DFT results

reaction Al(EtCp)I* → AlI* + (EtCp)* on Al-terminated NiAl(100) by harmonic transition-state theory on r²SCAN+rVV10//rev-vdW-DF2 (remark: the same calculation in rev-vdW-DF2 missed its lab check on barriers; an adsorbate's ring lies on the surface, and has nearly left its metal; the barrier may be far too high, as the path may not begin at the reactant's lowest pose) => lg(k_fwd/s⁻¹) at 200 °C 8.6, lg(k_fwd/s⁻¹) at 300 °C 9.6, lg(k_fwd/s⁻¹) at 400 °C 10.3